crystal	symmetry	theory	calculated direct band gap [eV]
Li3Te2	C2/m	r2SCAN meta-GGA	2.05
AuGaS2	Ibam	r²SCAN+rVV10	0.88